DFT results

Pt3Cu4Al(11-20) slab (R3m, no. 160), 6.8 Å thick film; PBEsol; surface energy γ 1.83 J/m^2
PdAg5Sn2 (P3m1, no. 156); LDA; electronic DOS in a window of about ±0.4 eV centered on the Fermi energy 0.325 states/eV per atom